DFT results

Crystal; Symmetry; System; Method; Surface energy [J/m²]
Mg4Ir7As6; Im-3m; (211) surface; DFT (r2SCAN); 1.1